hydroxylated α-cristobalite SiO₂(101) (single silanols, 4.9 OH/nm²), band of the O-H stretch of OH bonded to Si (one mode per cell) at the reacting site before the step O-SiMe3* + ZrCp(NMe2)3 → O-Zr(C5H5)(NMe2)2* + SiMe3(NMe2) (earlier: SiMe3(NMe2) binds at O-H and loses NMe2 as HNMe2), cell covering 1.6 square nanometres by DFT (PBEsol) (remark: such values missed their lab check in r2SCAN+rVV10) -> harmonic wavenumber 3652 cm-1